Simulation summary

AgAlO<sub>4</sub>Zn<sub>2</sub> in I-42m; an optimally tuned hybrid (PBE-based); tuned short-range exact-exchange mixing parameter: 40.3 %; ⟨r²⟩ − ⟨r⟩² of the Wannier function used for tuning: 0.73 Å²
Ti3Mo2Si3 in Amm2; r2SCAN; mean imaginary relative permittivity ε″ due to interband transitions in the 800–2500 nm range: 43.4; mean absorption cross section per unit volume of a small sphere in water at wavelengths from 700 to 1350 nm: 4.42 μm² per μm³; mean absorption cross section per unit volume of a small sphere in water at wavelengths from 400 to 700 nm: 13.1 μm² per μm³